Simulation summary

1. MgCaGe (P6₃/mmc, No. 194), in the CaZnGe lattice: HISS (remark: doubtful) calculated smallest direct gap 0.720 eV